| crystal | symmetry | system | theory | remark | calculated minimum vertical band gap [eV] |
|---|---|---|---|---|---|
| CaCd5As4 | P-3m1, #164 | keeping the CaMg5As4 lattice | DFT-HSE06 | doubtful | 0.621 |
| Cd3Zn2S4Se | R3m | - | DD-RSH-CAM+SOC | - | 2.054 |
| TiIrMgAl | F-43m, #216 | - | DFT-PBEsol | - | 1.295 |
| CoBr3 | C2/m, #12 | keeping the RhBr3 lattice | DFT-r2SCAN | - | 1.349 |
| Ga2AlP2As | I-4m2, #119 | (001) biaxial strain, ε = -0.75% | r2SCAN+D3(BJ) | - | 1.920 |
| Zn5S4Se | R3m, #160 | - | DFT-PBEsol | - | 1.540 |
| SeOF2 | Pca21, #29 | at a pressure of 8 GPa | r2SCAN0 | - | 5.821 |
| KCN | Pmmn | - | rSCAN | - | 6.004 |